Simulation summary

Compound  Space group  System  Functional  Remark  Net magnetic moment [μB/atom]
OsU2C2  I4/mmm  +2.4% biaxial strain in the (001) plane  DFT-PBEsol  doubtful  0.05